Computed values

Formula & System & Functional & Remark & Result \\
\hline
the transition state of the gas-phase protolysis MoO2F2 + HI → MoO2FI + HF & singlet path & ωB97X-D3(BJ) & - & r(Mo–F) for the bond being broken 2.03 Å; Mo-F Mayer bond order (breaking bond) 0.48; r(H–I) for the bond being broken 1.74 Å; H-I Mayer bond order (breaking bond) 0.69; d(Mo–I) of the forming bond 2.89 Å; Mayer bond order of the developing molybdenum–iodine bond 0.61 \\
gas-phase reaction MoOF4 + Si(CH3)(OSiH3)3 → MoO(CH3)F3 + SiF(OSiH3)3 & second reactant: a molecular model of a methyl; surface modeled: a low-k organosilicate & ωB97X-D3(BJ) & - & first reactant's reacting Mo–F bond length 1.84 Å; Mo-F Mayer BO (reacting bond, reactant 1) 0.90; Mo Hirshfeld charge (first reactant) 1.13 e; length of the reacting Si–C bond in the second reactant 1.84 Å; MBO(Si–C) for the reacting bond in the second reactant 1.22; q$_{Hirshfeld}$(Si) at the reaction site in reactant 2 0.57 e \\
vapor-phase conversion of MoF$_{6}$ and CH$_{3}$ into MoF$_{5}$ and CH$_{3}$F by an abstraction mechanism & - & ωB97X-D3(BJ) & - & first reactant's reacting Mo–F bond length 1.82 Å; Mo-F Mayer BO (reacting bond, reactant 1) 0.97; Mo Hirshfeld charge (first reactant) 1.15 e \\
gas-phase MoO$_{2}$F$_{2}$ + CH$_{3}$ → MoO$_{2}$F + CH$_{3}$F abstraction transition state & doublet path & ωB97X-D3(BJ) & - & r(Mo–F) for the bond being broken 1.95 Å; Mo-F Mayer bond order (breaking bond) 0.53; d(C–F) of the forming bond 1.90 Å; Mayer bond order of the developing carbon–fluorine bond 0.25 \\
gas-phase reaction MoOF4 + Si(OOH)(OSiH3)3 → MoO(OOSi(OSiH3)3)F3 + HF & second reactant: a molecular model of a hydroperoxide; surface modeled: silica & ωB97X-D3(BJ) & - & first reactant's reacting Mo–F bond length 1.84 Å; Mo-F Mayer BO (reacting bond, reactant 1) 0.90; Mo Hirshfeld charge (first reactant) 1.13 e; length of the reacting H–O bond in the second reactant 0.97 Å; MBO(H–O) for the reacting bond in the second reactant 0.96 \\
transition state of the gas-phase reaction MoOF4 + Si(OH)(CH3)(OSiH3)2 → MoO(OSi(CH3)(OSiH3)2)F3 + HF & singlet path; second reactant: a molecular model of a silanol beside a methyl; surface modeled: a low-k organosilicate & ωB97X-V & - & r(Mo–F) for the bond being broken 2.17 Å; Mo-F Mayer bond order (breaking bond) 0.44; r(H–O) for the bond being broken 1.17 Å; H-O Mayer bond order (breaking bond) 0.49; d(Mo–O) of the forming bond 2.04 Å; Mayer bond order of the developing molybdenum–oxygen bond 0.64 \\
silyl-transfer reaction MoF$_{6}$ + SiHCl$_{3}$ → Mo(SiCl$_{3}$)F$_{5}$ + HF in the gas phase & - & ωB97X-D3(BJ) & - & first reactant's reacting Mo–F bond length 1.82 Å; Mo-F Mayer BO (reacting bond, reactant 1) 0.97; Mo Hirshfeld charge (first reactant) 1.15 e; length of the reacting H–Si bond in the second reactant 1.47 Å; MBO(H–Si) for the reacting bond in the second reactant 0.94 \\
gaseous MoF2Cl4 & name: tetrachlorodifluoromolybdenum & ωB97X-D3(BJ) & - & center–ligand internuclear distance R(Mo–F) 1.825 Å; center–ligand internuclear distance R(Mo–Cl) 2.260 Å; Cl-Mo-Cl bond angle (min.) 90 °; max. bond angle Cl-Mo-Cl 180 °; angle between the Mo–Cl and Mo–F bonds 90 °; F–Mo–F angle 180 ° \\
transition state (TS) of MoOF$_{4}$(g) + Si(CH$_{3}$)(OSiH$_{3}$)$_{3}$(g) → MoO(CH$_{3}$)F$_{3}$(g) + SiF(OSiH$_{3}$)$_{3}$(g) & singlet path; second reactant: a molecular model of a methyl; surface modeled: a low-k organosilicate & ωB97X-V & another of the model's groups binds in the highest saddle, which may lie too low & r(Mo–F) for the bond being broken 2.14 Å; Mo-F Mayer bond order (breaking bond) 0.31; r(Si–C) for the bond being broken 2.16 Å; Si-C Mayer bond order (breaking bond) 0.48; d(Mo–C) of the forming bond 2.31 Å; Mayer bond order of the developing molybdenum–carbon bond 0.72 \\
precursor complex for gas-phase conversion of MoOF$_{4}$ and Si(NH$_{2}$)(OSiH$_{3}$)$_{3}$ into MoO(NH$_{2}$)F$_{3}$ and SiF(OSiH$_{3}$)$_{3}$ & singlet; second reactant: a molecular model of an amino group on oxide; surface modeled: silicon oxynitride & ωB97X-D3(BJ) & - & r(Mo–F) of the scissile bond 1.87 Å; Mayer bond order of the Mo–F bond broken in the reaction 0.81; r(Si–N) of the scissile bond 1.76 Å; Mayer bond order of the Si–N bond broken in the reaction 1.04; r(Mo–N) for the bond made in the reaction 2.41 Å; Mayer bond order (MBO) of the Mo–N bond created during the reaction 0.40 \\
gaseous MoF4 & - & PBE0-D3(BJ) & - & Mo-F bond length (central atom to ligand) 1.848 Å; intrinsic atomic orbital charge on the central Mo 1.93 e; q(Mo) of the central atom from Bader analysis 2.48 e \\